DFT results

| crystal | space group | system | theory | remark | result |
|---|---|---|---|---|---|
| PtIrBaS5O | P1 | - | r2SCAN | - | volume 23 Å³/atom |
| B5N3As2 | Cm | aluminum-for-boron substitution (site 3 of 5), 6.67% Al-doped | r2SCAN-L | - | calculated gap between filled and empty levels 0.000 eV |
| AlCu4Hf | F-43m | neutral copper antisite on the hafnium site, vs. pure elements, 48 atoms/cell | HSE06 | doubtful: it includes the strain energy of another functional's geometry | defect formation energy -0.2 eV |
| Ga2Ni2Sr | Fddd | - | optPBE-vdW | doubtful: it includes the strain energy of another functional's geometry | energy of formation -0.4 eV/atom |
| GaCs3As2 | C2/c | - | PBEsol | - | mean electron mass 0.25 m_e |
| VTiN | P2_1/c | - | SevenNet-l3i5 (machine-learned potential) | - | shear modulus (Hill average) 96.14 GPa; Young's modulus (Hill average) 256.6 GPa; Poisson's ratio (Hill average) 0.335; longitudinal speed of sound in a polycrystal 8.414 km/s; transverse speed of sound in a polycrystal 4.197 km/s; elastic Debye temperature 622.1 K |
| CuPd7P2 (100) surface | I4/mmm | 5.8 Å thin film | BEEF-vdW | - | work function 4.9 eV |
| Ga2AlAs3 | Cc | - | HSE06 | - | calculated widest gap near the Fermi level 1.752 eV; calculated gap between filled and empty levels 1.752 eV |
| CuYBaSe3 | P2_1/m | - | mBEEF | - | calculated band gap 1.1 eV |
| Ca3Ru4Ga4 | I-43m | neutral Ca vacancy, 33-atom cell, from the pure elements | r2SCAN+SOC | doubtful: it includes the strain energy of another functional's geometry | defect formation energy 3.3 eV |
| Al8CuMoTa | Cm | neutral aluminum-site vacancy (next to 8 Al, 1 Mo and 3 Ta), 33-atom supercell | r2SCAN+SOC | - | density of states within about 0.4 eV of the Fermi level 0.296 states/eV per atom |
| NbTaBa4Li6N8 | C2 | - | LAK | - | mean electron mass 1.01 m_e |
| Al8As3PSb4 | C2 | - | HSE06 | - | calculated band gap 1.8 eV |
| InPt4Y2Ge3 | C222 | gallium-for-germanium substitution (8-fold site), 1/9 substitution | PET-MAD-S 1.6 (machine-learned potential) | - | substitution energy -0.4 eV |
| CV2 | P-3m1 | rhenium-for-vanadium substitution, 1/18 substitution | r2SCAN | - | substitution energy 0.5 eV |
| TeSe2 | C2 | two-dimensional (2D) nanosheet, N = 5 layers | r2SCAN+D3(BJ)+SOC | - | cleavage energy 0.4 J/m2 |
| skutterudite iridium triarsenide | - | palladium-for-iridium substitution, 1/8 substitution | LDA | - | calculated gap between filled and empty levels 0.000 eV |
| La2GaSb4 | P-4m2 | - | mBEEF | - | density of states within about 0.4 eV of the Fermi level 0.318 states/eV per atom |
| Pt5Co (101) surface | P4/mmm | 10.6 Å thin film | PBEsol | - | work function 5.3 eV |
| Mo2WTaSe8 | Imm2 | niobium-for-molybdenum substitution, 1/4 substitution | r2SCAN+D3(BJ) | doubtful: the cells may differ in a second way, such as a distortion that only some of them made, so their differences needn't come from the stated change | density of states within about 0.4 eV of the Fermi level 0.396 states/eV per atom |
| ZrHf2Al4C6 | R-3m | gallium-for-aluminum substitution (site 1 of 2), 1/16 substitution | PBEsol | - | substitution energy 1.0 eV |
| CrK2FrO4 (100) surface | I-42m | 15.9 Å thin film | PBEsol | - | density of states within about 0.2 eV of the Fermi level 0.623 states/eV per atom; spin polarisation near the Fermi level 99.96 %; largest spin moment on one atom 0.846 μB |
| Fe7InCN | F-43m | - | r2SCAN | - | net moment 1.8 μB/atom |
| AlCuY | P31m | indium-for-aluminum substitution, 1/9 substitution | r2SCAN | - | density of states within about 0.4 eV of the Fermi level 0.534 states/eV per atom |
| MoY6O12 | R-3 | hafnium-for-yttrium substitution, 1/12 substitution | r2SCAN | doubtful: two programs disagree under PBEsol | substitution energy -0.1 eV |
| BaCaSb | P4/nmm | (101) surface, 12.9 Å film | LDA | - | density of states within about 0.2 eV of the Fermi level 1.013 states/eV per atom |
| HgMg3S4 | Cmmm | neutral sulfur antisite on the mercury site, 32-atom supercell | PBEsol | - | calculated gap between filled and empty levels 0.189 eV |
| InBi | P4/nmm | Mg substituting for In, 1 in 16 | r2SCAN | doubtful | density of states within about 0.4 eV of the Fermi level 0.321 states/eV per atom |
| GaAgCa2N (001) surface | P2_1/m | 22.1 Å thin film | r2SCAN | - | mean distance to the nearest neighbour 2.330 Å; distance between the film's outermost nuclei 19.77 Å; shortest distance between two atoms 1.922 Å |
| MnK2I5 | I4mm | - | r2SCAN | - | volume 44 Å³/atom |
| TiSi5C6 | R3 | neutral Si vacancy (site 1 of 3), 48-atom cell | r2SCAN | - | net spin moment of the cell 2 μB; largest spin moment on one atom 0.466 μB |
| Ni3Ta | P6_3/mmc | - | r2SCAN | - | density of states within about 0.4 eV of the Fermi level 0.490 states/eV per atom |